Simulation summary

[LAK on r2SCAN geometries] amorphous InGaZnO4 (cooled at 3 K/ps), Ga atom (bonded to 4 O; 3.21 Å from the defect) at interstitial H (charge -1; as H on metal; nearest metals Ga at 1.7 Å, Zn at 1.9 Å, Ga at 2.4 Å, Ga at 2.6 Å and Ga at 3.2 Å) (remark: such values missed their lab check; a learned potential made the glass; usually not the lowest form at this charge): ⁷¹Ga NMR quadrupolar coupling parameter C_Q = 18.2 MHz